| formula | symmetry | case | theory | remark | result |
|---|---|---|---|---|---|
| Sc2Ru3In | Cmmm, No. 65 | - | r2SCAN | - | average DOS within approximately ±0.4 eV of the Fermi level 0.896 states/eV per atom |
| SrPd2ZnAl | I-4m2, No. 119 | - | r2SCAN+D3(BJ)-ATM | - | formation enthalpy -0.64 eV per atom |
| BaSn3O4 | P-62c | - | HISS+SOC | - | calculated largest eigenvalue gap in the neighborhood of the Fermi level 2.881 eV; calculated E_LUMO − E_HOMO 2.881 eV |
| Tl2MnSnTe4 | I-42m | - | r2SCAN | not the ground state | calculated Eg 0.74 eV |
| NbVB (001) | I4/mmm, No. 139 | 19.5 Å slab | MGGAC | - | work function φ 3.67 eV |
| MnRu4Ge3 | I4/mmm, No. 139 | Sb_Ge (14-fold site), substituted fraction x = 1/12 | PBEsol | - | average DOS within approximately ±0.4 eV of the Fermi level 0.475 states/eV per atom; M_tot per cell 0.053 μ_B; largest single-site spin moment (m_max) 3.188 μ_B |
| Cs2SiS3 | C2/m, No. 12 | S_Si^0, 36-atom simulation cell, with respect to the elemental phases | rev-vdW-DF2 | doubtful: it includes the strain energy of another functional's geometry | energy of formation 3.44 eV |
| Zr3Co2PdAl3 | P-62m, No. 189 | - | HSE06 | doubtful: it includes the strain energy of another functional's geometry | formation enthalpy -0.56 eV per atom |
| IrAl3 | P63/mmc, No. 194 | Ta_Ir, 25% Ta doping | LDA | - | average DOS within approximately ±0.4 eV of the Fermi level 0.294 states/eV per atom |
| Sc5C | R-3m, No. 166 | B_C, substituted fraction x = 1/4 | r2SCAN+D3(BJ)-ATM | - | average DOS within approximately ±0.4 eV of the Fermi level 1.286 states/eV per atom |
| ordered PbS0.25Se0.75 (100) | P21/m, No. 11 | 8.6 Å slab | PBEsol | - | calculated smallest direct gap 1.134 eV |
| CaIrGa4 | Pmma, No. 51 | Ge_Ga (next to 2 Ca, 8 Ga and 2 Ir), substituted fraction x = 1/16 | PBEsol | - | average DOS within approximately ±0.4 eV of the Fermi level 0.206 states/eV per atom |
| H6PNO4 | I-42d | Sb substituting for P, 1 in 4 | SevenNet-l3i5 (machine-learned potential) | doubtful: it relaxed to a cell whose proportions differ from the given one's by over 8% | substitutional energy 4.63 eV |
| Ag2PdO2 | C2/m, No. 12 | V_O^0, 35-site supercell | PBEsol | - | calculated largest eigenvalue gap in the neighborhood of the Fermi level 0.406 eV; calculated E_LUMO − E_HOMO 0.406 eV |
| HgZnSTe | Cm, No. 8 | - | PET-MAD-S 1.6+D3(BJ) (machine-learned potential) | - | modulus of rigidity (Hill average) 17.20 GPa; Young's modulus (Voigt–Reuss–Hill average) 46.58 GPa; maximum zone-centre phonon frequency ω_max of the modelled cell 261.3 cm-1; Poisson's ratio νH in the Hill approximation 0.354; longitudinal wave velocity of the polycrystalline aggregate 3.379 km/s; aggregate shear-wave velocity VS 1.607 km/s |
| Ti3Ge | Cmcm, No. 63 | - | HSE06 | - | average DOS within approximately ±0.2 eV of the Fermi level 0.441 states/eV per atom |
| Ba3La6Co2Cu | P-31m, No. 162 | - | PBEsol | - | bulk modulus B0 21 GPa |
| FeBi2F8 | C2/m | (010) surface, 3.7 Å film | HSE06 | - | net magnetic moment μ 0.36 Bohr magnetons per atom |
| K2Ca2PAs | P4mm, No. 99 | Ge_As, substituted fraction x = 1/4 | optB88-vdW | - | M_tot per cell 1 μ_B; largest single-site spin moment (m_max) 0.252 μ_B |
| YBiNb2O8 | I-4, No. 82 | - | PBEsol | - | cell volume per atom 12.7 A^3/atom |
| Ta6Mo5Co (001) | Immm, No. 71 | 13.5 Å slab | HISS | - | average DOS within approximately ±0.2 eV of the Fermi level 0.516 states/eV per atom |
| Zr4TaN4 | I4/m | - | PET-MAD-S 1.6 (machine-learned potential) | - | bulk modulus B0 213 GPa |
| ZnTiSiO5 | Cc, No. 9 | Bi_Si, substituted fraction x = 1/4 | r2SCAN+D3(BJ) | doubtful: it includes the strain energy of another functional's geometry | substitutional energy 7.77 eV |
| Pd5Zn6 | C2/m | Ag substituting for Pd (site 3 of 3), 1 in 15 | r2SCAN | - | average DOS within approximately ±0.4 eV of the Fermi level 0.300 states/eV per atom |
| FeIr3 | P4/mmm | Pd substituting for Fe, 1 in 8 | HSE06 | - | average DOS within approximately ±0.4 eV of the Fermi level 0.704 states/eV per atom; spin polarization near the Fermi level 0.33 %; largest single-site spin moment (m_max) 3.665 μ_B |
| Ag2In3 | P4/mbm, No. 127 | - | r2SCAN | - | cell volume per atom 22.8 A^3/atom |
| K2SiAs2 | Ibam, No. 72 | Se_As, substituted fraction x = 1/12 | GW (G₀W₀@r2SCAN) | doubtful | calculated largest eigenvalue gap in the neighborhood of the Fermi level 1.100 eV |
| Ti8Al7Ge | Immm, No. 71 | two solute atoms near each other | HSE06 | - | average DOS within approximately ±0.4 eV of the Fermi level 0.533 states/eV per atom |
| La2Ir2Cu | C2/m, No. 12 | Ba_La, substituted fraction x = 1/12 | r2SCAN | - | substitutional energy 1.38 eV |
| In8TeS2Se5 | P3m1, No. 156 | V_Se^0 (site 5 of 5), 48-atom simulation cell, with respect to the elemental phases | r2SCAN+D3(BJ) | - | energy of formation 2.65 eV |
| Cd2SePo | I-42d, No. 122 | - | HSE06 | - | directionally averaged hole effective mass (harmonic mean) 0.129 m_0 |
| Ba2InSbSe5 | P21, No. 4 | S_Se (next to 1 In and 2 Sb), substituted fraction x = 1/20 | rev-vdW-DF2 | doubtful: it includes the strain energy of another functional's geometry | substitutional energy -0.07 eV |